Simulation summary

r2SCAN predicts that a (100)-oriented LaNiCuSn$_{2}$ surface in P4/nmm, tetragonal (nonmagnetic calculation) has an electron work function of 4.10 eV.
r2SCAN gives a (101)-oriented ordered LiMg$_{0.25}$Hg$_{0.75}$ surface in Immm, orthorhombic an electron work function of 3.14 eV.
r2SCAN gives a (221)-oriented Mo$_{2}$MnB$_{2}$ surface in P4/mbm, tetragonal an electron work function of 4.45 eV.
r2SCAN gives a (101)-oriented GdPd surface in Cmcm, orthorhombic an electron work function of 3.23 eV.
r2SCAN gives a (11-20)-oriented C40 titanium disilicide surface an electron work function of 3.80 eV. Experimentally, TiSi2 (Fddd) has a work function of 4 eV (approximate mid-value of reported values).
r2SCAN gives a (01-12)-oriented Sr$_{2}$Pd$_{3}$In surface in R-3m, rhombohedral an electron work function of 3.00 eV.
r2SCAN predicts that a (100)-oriented Nd$_{4}$Rh$_{2}$Hg$_{5}$ surface in P2/m, monoclinic has an electron work function of 3.86 eV.
r2SCAN predicts that a (116)-oriented MgGaAl surface in I4$_{1}$/amd, tetragonal has an electron work function of 3.80 eV.
r2SCAN gives a (310)-oriented BaPd$_{4}$Sn$_{2}$ surface in I4/mcm, tetragonal an electron work function of 3.70 eV.
r2SCAN+rVV10 predicts that a (101)-oriented Ba$_{3}$Ge$_{2}$N$_{2}$ surface in P2$_{1}$/m, monoclinic has an electron work function of 2.35 eV.
r2SCAN+rVV10 gives the (111) surface of Hg8In in C2/m an electron work function of 4.28 eV.
r2SCAN predicts that a (001)-oriented HfTaC surface in Pnma, orthorhombic has an electron work function of 3.86 eV.
r2SCAN+rVV10 gives a (133)-oriented Nb$_{8}$Ru surface in Fmmm, orthorhombic an electron work function of 4.56 eV.
r2SCAN+rVV10 predicts that a (31-1)-oriented Sc$_{3}$Se$_{2}$S$_{2}$ surface in C2/m, monoclinic has an electron work function of 3.69 eV.
r2SCAN predicts that a (0001)-oriented Lu$_{3}$Fe$_{7}$Co$_{2}$ surface in R-3m, rhombohedral has an electron work function of 3.06 eV.
r2SCAN predicts that a (11-2)-oriented Ag$_{3}$ZnIn surface in P-1, triclinic has an electron work function of 4.34 eV.